Computed values

PBE run on Ga4AlP5 (Cm), +2% biaxial strain in the (001) plane finished: first-shell Ga bond distance (max.) = 2.418 Å, strain perpendicular to the (001) plane = -1.351 %
PBE run on ordered Sc0.8Ga0.2N (C2/m, #12), -1% isotropic strain within the (100) plane finished: first-shell Ga bond distance (max.) = 2.278 Å, strain perpendicular to the (100) plane = 0.608 %
PBEsol run on ordered Ga0.625Al0.375N (Cm, #8), -1% [001] uniaxial strain finished: first-shell Ga bond distance (max.) = 1.961 Å, average lateral strain = 0.282 %
PBEsol run on Ga2 In1 P3 (Imm2, #44), P = 2 GPa finished: first-shell Ga bond distance (max.) = 2.354 Å, volumetric change = -2.389 %
PBE run on Al1 Ga2 Sb3 (Imm2, #44), +2.4% isotropic strain within the (001) plane finished: first-shell Ga bond distance (max.) = 2.719 Å, strain perpendicular to the (001) plane = -2.110 %
PBEsol run on Cu4 Ga1 In3 O8 (P2/m, #10), P = 12 GPa finished: first-shell Ga bond distance (max.) = 2.011 Å, volumetric change = -7.485 %
PBEsol run on ordered Ga1.5Al0.5O3 (Cm, #8), P = 12 GPa finished: first-shell Ga bond distance (max.) = 2.015 Å, volumetric change = -6.059 %
PBEsol run on InGaAl2N4 (Cm), -2.4% uniaxial strain along [010] finished: first-shell Ga bond distance (max.) = 1.984 Å, average lateral strain = 0.612 %